First-principles data

LDA gives an ultrathin sheet of ZrTe2I2 (remark: doubtful: it includes the strain energy of another functional's geometry) a ΔEf of -0.86 eV atom⁻¹. MS2 gives Sn2NiCu2Ag3 (space group Pmm2) (-1.5% biaxial strain in the (010) plane) a calculated electronic band gap of 0.00 eV. GW (G0W0@PBE) predicts that HfSiC2 (space group P3m1) (+2.25% shear strain between [1-100] and [0001]) has a calculated electronic band gap of 1.56 eV. When GaSr2SbO6 (Fm-3m) is measured, a = 7.892 Å (cubic). When GaSr2SbO6 (tetragonal, I4/m) is measured, the density is 6.22 g/cm³. PBEsol predicts that GaSr2SbO6 (space group Fm-3m) has a D_calc of 6.273 g cm⁻³, a mean nearest-neighbor separation of 2.131 Å, a lattice parameter a of 7.883 Å and an avg. NN distance at the Sb site (6 neighbors) of 1.975 Å. PBEsol gives HgCd2MgTe4 (space group Cm) (-2.4% uniaxial strain along [001]) a longest Te–neighbour distance in the first coordination sphere of 2.818 Å and a mean lateral strain ε_lat of 0.821 %. PET-OMat-S (machine-learned potential) gives Al3P2As (space group C222) (+0.8% biaxial strain in the (001) plane) a volume of 21.9 Å³/atom. PBE predicts that an ultrathin sheet of MoWSe4 (+2.25% uniaxial strain in its plane, at right angles to a shortest lattice vector) has an E_strained − E_unstrained of 5.003 meV atom⁻¹ and an in-plane uniaxial stress (+ tensile, − compressive) of 2.299 N/m. MACE-MPA-0 (machine-learned potential) predicts that Ir3PtGeSi3 (space group Pm) (+2.4% uniaxial strain along [010], other dimensions held) has an E_strained − E_unstrained of 6.420 meV atom⁻¹ and a σ_uniaxial (tensile > 0) of 5.613 GPa.